Computed values

With MACE-MPA-0 (machine-learned potential), we obtain for Bi3Ta2N3O4 in I-4m2, tetragonal an average volume per atom of 14 A^3/atom.